Calculated properties

According to GGA-PBEsol, 2D SiSe (monolayer, SnS prototype) (relaxed from a polar start) (remark: not checked against measurements; the polarization's branch is taken from another method; another form is lower than the polar one) has an in-plane 2D polarization of 372 pC/m and an effective charge per metal atom averaged over the polar displacement of 6.2 e.